{"compound": "4H-BaO3Rh", "system": "(10-11) surface", "method": "r2SCAN meta-GGA", "surface energy [J/m2]": 1.0}
{"compound": "Ni4O5Zn", "space_group": "#12", "method": "r2SCAN meta-GGA", "shear modulus [GPa]": 94, "Young's modulus [GPa]": 246}
{"compound": "BaGa3Sn", "space_group": "#107", "method": "r2SCAN+rVV10", "net moment [μB/atom]": 0.0}
{"compound": "orthorhombic BaCu2S2", "system": "(001) surface", "method": "r2SCAN meta-GGA", "remark": "perhaps lowered by a distortion", "surface energy [J/m2]": 0.6}
{"compound": "As4Ga2Sr3", "space_group": "#15", "system": "(10-1) surface", "method": "r2SCAN+rVV10", "ionization energy [eV]": 3.9}
{"compound": "Ag2BeSnTe4", "space_group": "#82", "method": "r2SCAN meta-GGA", "density [g/cm³]": 5.85, "energy above competing phases [meV/atom]": -4, "cohesive energy [eV/atom]": 2.98}
{"compound": "AlCuTe4Zn2", "space_group": "#121", "method": "PBEsol, with the gap widened to HSE06's", "electronic permittivity with the gap widened to HSE06's": 7.6, "static permittivity with the gap widened to HSE06's": 9.8}
{"compound": "AlNi8Si2", "space_group": "#71", "method": "r2SCAN, for the best-conducting or the mean polarisation", "remark": "above a zero of ε1 at 3.28 eV that is too damped to count", "energy of the lowest plasmon for the best-conducting or the mean polarisation [eV]": 18.86}
{"compound": "AsBaCu", "space_group": "#194", "method": "r2SCAN meta-GGA", "spin polarisation of the current, negative for the minority spin [%]": 0.00, "lowest plasma frequency of any direction [eV]": 0.55, "highest plasma frequency of any direction [eV]": 0.94, "resistivity times mean free path [10⁻¹⁶ Ω m²]": 249.2, "resistivity times mean free path, along the best axis [10⁻¹⁶ Ω m²]": 207.1, "resistivity times mean free path, along the worst axis [10⁻¹⁶ Ω m²]": 420.6}
{"compound": "AgCdGaTe3", "space_group": "#122", "method": "r2SCAN+rVV10", "energy of formation [eV/atom]": -0.4}
{"compound": "AsMg2P3Si2", "space_group": "#5", "method": "r2SCAN meta-GGA", "volume [Å³/atom]": 21}
{"compound": "Co3Sc2Ta", "space_group": "#65", "method": "r2SCAN meta-GGA", "density [g/cm³]": 8.19, "energy above competing phases [meV/atom]": -10, "cohesive energy [eV/atom]": 5.31, "states at Fermi level [per eV per atom]": 0.33}
{"compound": "AlF3", "space_group": "#221", "system": "(210) surface", "method": "r2SCAN+rVV10", "ionization energy [eV]": 9.9}
{"compound": "HgTe3Zn2", "space_group": "#9", "system": "temperature: 300, mass of: Hg, mass: 112.4", "method": "Boltzmann equation in r2SCAN+rVV10, with Hg's mass set to 112.4", "mean lattice thermal conductivity at 300 K by the Boltzmann equation in r2SCAN, with one element's mass changed [W/(m K)]": 2.49, "lattice thermal conductivity in its best direction at 300 K by the Boltzmann equation in r2SCAN, with one element's mass changed [W/(m K)]": 2.76, "lattice thermal conductivity in its worst direction at 300 K by the Boltzmann equation in r2SCAN, with one element's mass changed [W/(m K)]": 2.16, "ratio of the best direction's lattice thermal conductivity to the worst's at 300 K by the Boltzmann equation in r2SCAN, with one element's mass changed": 1.28, "mean lattice thermal conductivity with one isotope of each element at 300 K by the Boltzmann equation in r2SCAN, with one element's mass changed [W/(m K)]": 2.51, "mean width of the phonons, as a share of their frequency, at 300 K by the Boltzmann equation in r2SCAN, with one element's mass changed [%]": 2.31}
{"compound": "Sc2Zr2Co2In5", "space_group": "P2/m", "system": "(10-1) surface", "method": "r2SCAN meta-GGA", "surface energy [J/m2]": 1.1}
{"compound": "HoPt4B", "space_group": "P6/mmm", "system": "(10-11) surface", "method": "r2SCAN meta-GGA", "surface energy [J/m2]": 1.6}